First-principles data

orthorhombic Hf2NbAlC4 in Pmmm, No. 47 (cell parameters taken from Hf2ZrAlC4) was studied in DFT (PBEsol), where its density of states within about 0.2 eV of the Fermi level equals 0.146 states/eV per atom.
tetragonal Ti3NbRu4 in P4/mmm, No. 123 was studied in HISS, where its density of states within about 0.2 eV of the Fermi level equals 0.192 states/eV per atom.
Within OFR2, Al2Y in I4/mmm is found to have a density of states within about 0.2 eV of the Fermi level of 0.689 states/eV per atom and a mean Fermi velocity of 5.291 10⁵ m/s.
Within DFT (PBEsol), trigonal Cd4Bi in P-3m1, No. 164 (cell parameters taken from In4Bi) is found to have a density of states within about 0.2 eV of the Fermi level of 0.441 states/eV per atom.